Computed values

Q: What does r2SCAN+rVV10 give for the etch step (*N)SiF3 + HF(g) + NH3(g) → *NH + NH3(g) + SiF4(g) (HF breaking the last Si-N back bond, with NH3 as the proton's relay; once the site has reacted with 2 HF) on OH/NH-terminated β-Si₃N₄(0001) (6.0 OH/nm², 6.0 NH/nm²) (A_cell = 1.50 nm²) (remark: the surface is metastable, as it has a lower form)?
A: The d(N–H) of the new bond in the product is 1.01 angstrom.